Simulation summary

Q: What does rSCAN give for a (112̄0)-oriented Ca₄MgTe₅ surface [R3̄m, rhombohedral] (8.8 Å thin film) (remark: doubtful: it includes the strain energy of another functional's geometry)?
A: The surface energy is 0.6 J/m².